{"compound": "additional Cl atom in a-Ru50Ta50", "system": "in one cell, at the highest saddle of the easiest endless path, with nearby atoms Ru 2.24, Ta 2.32, Ta 2.36, Ta 2.37, Ru 2.68, Ta 2.92 Å away, without zero-point energy", "method": "DFT-r2SCAN", "remark": "not checked against measurements; a site's energy may be too low, if the glass itself settled; an unconverged hop may be higher; for H in metallic glasses such barriers are mostly above the measured ones; a learned potential made the glass", "activation barrier for diffusion [eV]": 2.25}